First-principles data

adsorbed BH2OC(CF3)(CHC(CF3)(O)) on Ir(100)
functional: rev-vdW-DF2
remark: this method missed its lab check; a lower, chelated state may have been missed; some starts fell apart, so it may be short-lived
adsorption energy (negative values indicate binding): -1.80 eV
formation energy, gas references BH3, H2O, CH4, HF and H2: 6.38 eV

Rh in Fm-3m, sulfur atoms randomly occupying rhodium lattice sites, defect-to-lattice-site ratio 5.8:100
functional: PBEsol
remark: many defects may have changed form on relaxing
D_calc: 12.1 g/cm³
relative volume difference from the pristine crystal with the same number of sites (uncertain by 0.5 percentage points or more): 0.8 %